Simulation summary

In8P5As3 in P3m1, neutral V(In) (site 2 of 8), 48-atom cell by TASK (remark: doubtful: the moment doesn't fit the electron count, so bands are partly filled on this k-mesh) -> net spin moment of the cell 2.013 μB, largest spin moment on one atom 0.365 μB
CoVO4 in C2/m, Hf(V), 1 in 6 by MS-B86bl -> net spin moment of the cell 1 μB, largest spin moment on one atom 0.681 μB
KNa2YCl6 in R3, O(Cl) (site 1 of 2), 1 in 18 by r2SCAN+D3(BJ)-ATM -> net spin moment of the cell 1 μB, largest spin moment on one atom 0.886 μB
K2Zn3O4 in C2/c, neutral V(Zn) (site 1 of 2), 36-atom cell by EV93 (remark: doubtful: the moment doesn't fit the electron count, so bands are partly filled on this k-mesh) -> net spin moment of the cell 1.875 μB, largest spin moment on one atom 0.159 μB
Sc2Br2Cl in C2/m, neutral Li(i), 30-atom cell by LDA (remark: doubtful) -> net spin moment of the cell 0.006 μB, largest spin moment on one atom 0.001 μB
Sn5Ge7Si4 in P3m1, In(Sn) (next to 4 Ge), 1 in 15 by LDA (remark: doubtful) -> net spin moment of the cell 0.370 μB, largest spin moment on one atom 0.041 μB
rhombohedral bismuth ferrite, Pd(Fe), 1 in 6 by PBEsol -> net spin moment of the cell 4 μB, largest spin moment on one atom 3.528 μB
Ba4Ta2O9 in P63/m, Sc substituting for Ta, 1 in 4 by r²SCAN -> net spin moment of the cell 2 μB, largest spin moment on one atom 0.415 μB